{"formula": "WReO6", "sg": "P4/mmm", "case": "neutral O-site vacancy (next to 1 Re and 1 W), supercell size: 32 atoms", "xc": "DFT-LDA", "density of states within about 0.4 eV of the Fermi level [states/eV per atom]": 0.255}
{"formula": "RuPtRh2Ni2", "sg": "C2/m", "xc": "DFT (PBE)", "density of states within about 0.4 eV of the Fermi level [states/eV per atom]": 1.571}
{"formula": "Heusler MnCo2Ge", "case": "neutral Co-site vacancy, supercell size: 32 atoms", "xc": "DFT (PBE)", "density of states within about 0.4 eV of the Fermi level [states/eV per atom]": 0.442, "spin polarisation near the Fermi level [%]": 63.57, "net spin moment of the cell [μB]": 37.06, "largest spin moment on one atom [μB]": 3.151}
{"formula": "InLiO", "sg": "P4/mmm", "xc": "revTPSS", "density of states within about 0.4 eV of the Fermi level [states/eV per atom]": 0.151}
{"formula": "HfMoN2", "sg": "P-6m2", "case": "neutral Mo-site vacancy, supercell size: 32 atoms", "xc": "DFT-LDA", "density of states within about 0.4 eV of the Fermi level [states/eV per atom]": 0.455}
{"formula": "CaBe2Ge2", "sg": "P4/nmm", "case": "Ga atom occupying a Ge lattice site (4-fold site), 25% Ga doping", "xc": "DFT (PBEsol)", "density of states within about 0.4 eV of the Fermi level [states/eV per atom]": 0.168}
{"formula": "copper monoxide (CuO)", "sg": "P42/mmc", "case": "N atom occupying an O lattice site, 12.5% N doping", "xc": "DFT-LDA", "density of states within about 0.4 eV of the Fermi level [states/eV per atom]": 0.502}
{"formula": "Co3Pt2Ni3", "sg": "Pmmm", "xc": "DFT (PBEsol)", "density of states within about 0.4 eV of the Fermi level [states/eV per atom]": 1.231, "spin polarisation near the Fermi level [%]": -60.00, "largest spin moment on one atom [μB]": 1.843}
{"formula": "Sr3CrN3", "sg": "P63/m", "case": "In atom occupying a Cr lattice site, site fraction 1/4", "xc": "MS2", "density of states within about 0.4 eV of the Fermi level [states/eV per atom]": 0.153, "spin polarisation near the Fermi level [%]": 20.91, "net spin moment of the cell [μB]": 1.001, "largest spin moment on one atom [μB]": 0.076}
{"formula": "Ba2PtAuAs2", "sg": "P-6m2", "case": "neutral Au vacancy, 24-atom cell", "xc": "BLYP", "remark": "doubtful", "density of states within about 0.4 eV of the Fermi level [states/eV per atom]": 0.422}
{"formula": "TaMoTe4", "sg": "P-6m2", "case": "Sb atom occupying a Mo lattice site, site fraction 1/4", "xc": "WC", "remark": "doubtful", "density of states within about 0.4 eV of the Fermi level [states/eV per atom]": 0.636}
{"formula": "PtCu4", "sg": "Immm", "xc": "DFT-LDA", "density of states within about 0.4 eV of the Fermi level [states/eV per atom]": 0.365}